orthorhombic NiTi₂B₃ (space group Pmmm)
functional: DFT (r2SCAN)
decomposition energy (negative if stable): 26 meV/atom
atomization energy per atom: 6.35 eV/atom
density of states at the Fermi energy: 0.31 per eV per atom

orthorhombic MnCoNaRbSe₃ (space group P2₁2₁2₁)
functional: hybrid DFT (HSE06)
calculated E_gap: 2.72 eV